First-principles data

| Compound | Symmetry | System | Functional | Result |
|---|---|---|---|---|
| InCr3VTe8 | R3m, #160 | - | r2SCAN+rVV10 | density of states within about 0.4 eV of the Fermi level 0.314 states/eV per atom; spin polarisation near the Fermi level 74.56 %; largest spin moment on one atom 3.255 μB |
| CaAg2 | Imma, #74 | Y substitutional on Ca (Y(Ca)), 1/8 substitution | HSE06 hybrid DFT | density of states within about 0.4 eV of the Fermi level 0.394 states/eV per atom |
| LaAu3Ge | P1, #1 | - | BLYP | density of states within about 0.4 eV of the Fermi level 0.441 states/eV per atom |
| RhNi3Al4 | P4/mmm, #123 | Mn substitutional on Ni (Mn(Ni)) (site 1 of 2), 1/12 substitution | DFT (PBEsol) | density of states within about 0.4 eV of the Fermi level 0.488 states/eV per atom |